Simulation summary

Calculations on SbPO4 [P21/m] with r2SCAN+rVV10 yield a shear modulus of 25 GPa and a Young's modulus of 63 GPa.